Computed values

When the reaction Ti(N(CH3)2)4(g) + 6 SiH2Cl2(g) → TiSi2(s) + 4 SiHCl3(g) + 4 CH3NCH2(g) + 6 H2(g) is calculated with optB88-vdW//rev-vdW-DF2 (remark: this method missed its lab check, putting depositions too far uphill), the E_elec(products) − E_elec(reactants) is 4.93 eV, the reaction free energy ΔG(T = 200 °C, pi = 1 bar for each gas) is 0.05 eV, the reaction free energy ΔG(T = 300 °C, pi = 1 bar for each gas) is -0.79 eV and the reaction free energy ΔG(T = 400 °C, pi = 1 bar for each gas) is -1.65 eV. We ran r2SCAN+rVV10//rev-vdW-DF2 on deposition of solid W from gaseous W(CH3)6 and N2H4 by W(CH3)6 + 3 N2H4 → W + 6 HCN + 12 H2, with all other species gaseous (remark: this method missed its lab check, putting depositions too far uphill) and found that its E_elec(products) − E_elec(reactants) is 7.87 eV, its reaction free energy ΔG(T = 200 °C, pi = 1 bar for each gas) is -3.51 eV, its reaction free energy ΔG(T = 300 °C, pi = 1 bar for each gas) is -5.32 eV and its reaction free energy ΔG(T = 400 °C, pi = 1 bar for each gas) is -7.16 eV.